Computed values

tetragonal Sc4TiIn5 intermetallic in P4/mmm, tetragonal by HISS → density of states within about 0.2 eV of the Fermi level 0.375 states/eV per atom, spin polarisation near the Fermi level 36.89 %, largest spin moment on one atom 1.346 μB
tetragonal titanium nickel germanide (TiNiGe2) in P4/nmm, tetragonal by HSE06 → density of states within about 0.2 eV of the Fermi level 0.509 states/eV per atom
monoclinic LaGa3 intermetallic in C2/m, monoclinic, (100) face, 10.9 Å thick by LDA → density of states within about 0.2 eV of the Fermi level 0.376 states/eV per atom
Ti2Ni intermetallic, (101) film, approx. thickness: 14 Å, orientation: {310} (parent cubic basis), substitution: Zr for outermost Ti by HSE06 → density of states within about 0.2 eV of the Fermi level 0.621 states/eV per atom
HfNiGe2 in P4/nmm, (100) surface, 5.7 Å film by SOGGA → density of states within about 0.2 eV of the Fermi level 0.596 states/eV per atom
hexagonal ScAuSn intermetallic in P6_3mc, hexagonal, (10-10) face, 3.9 Å thick by HSE06 → density of states within about 0.2 eV of the Fermi level 0.539 states/eV per atom
tetragonal PtPd3 intermetallic in I4/mmm, tetragonal, (100) face, 5.8 Å thick by HSE06 → density of states within about 0.2 eV of the Fermi level 0.937 states/eV per atom
tetragonal scandium antimonide (Sc2Sb) in P4/nmm, tetragonal by HISS+SOC → density of states within about 0.2 eV of the Fermi level 0.697 states/eV per atom